Computed values

When Zr2Ti4CrN7 (I4/mmm) is calculated with GGA-PBEsol (remark: not the ground state), the spin polarisation in the vicinity of the Fermi level is -0.68 %, the Voigt–Reuss–Hill shear modulus is 167.6 GPa, the Young's modulus (Voigt–Reuss–Hill average) is 416.1 GPa, the elastic modulus C11 is 490.0 GPa, the elastic modulus C12 is 199.0 GPa and the elastic modulus C13 is 115.7 GPa.

When Nb replacing Ta (Nb(Ta)) in TaVPd6 (P4/mmm) (1 in 4) is calculated with GGA-PBEsol (remark: doubtful: the average over energy may be far from the value at the Fermi level itself, and can even change the other way), the spin polarisation in the vicinity of the Fermi level is 77.95 %.

When a (100) slab of TbTiSi (P4/nmm) (4.0 Å film) is calculated with GGA-PBEsol, the spin polarisation in the vicinity of the Fermi level is -65.01 % and the maximum local spin moment is 5.845 Bohr magnetons.

We ran r²SCAN+rVV10 on Fe replacing Ru (FeRu) in 4H-barium ruthenium trioxide (P6_3/mmc) (1 in 8) and found that its spin polarisation in the vicinity of the Fermi level is -16.15 %, its net μ_spin per cell is 6.215 Bohr magnetons and its maximum local spin moment is 3.770 Bohr magnetons.

We ran AM05 on La replacing Y (LaY) in MgY2Ni9 (C2/m) (1 in 6) (remark: doubtful: the run may have ended in a false, metastable or unconverged electronic or spin state) and found that its spin polarisation in the vicinity of the Fermi level is -10.11 %, its net μ_spin per cell is 2.852 Bohr magnetons and its maximum local spin moment is 0.175 Bohr magnetons.

When Fe replacing Co (FeCo) (site 1 of 3) in TiRu2IrCo4 (C2/m) (1 in 16) is calculated with HSE06 hybrid DFT, the spin polarisation in the vicinity of the Fermi level is 4.69 % and the maximum local spin moment is 2.935 Bohr magnetons.

When CaZn3RuO6 (R-3c) is calculated with GGA-PBEsol, the spin polarisation in the vicinity of the Fermi level is -75.43 % and the maximum local spin moment is 1.432 Bohr magnetons.

When a neutral vacancy on the Ni sublattice (v(Ni)) (site 3 of 5) in VNi14Ge (P4/mmm) (32-atom cell) is calculated with r²SCAN+rVV10 (remark: doubtful), the spin polarisation in the vicinity of the Fermi level is -60.05 %, the net μ_spin per cell is 12.18 Bohr magnetons and the maximum local spin moment is 0.964 Bohr magnetons.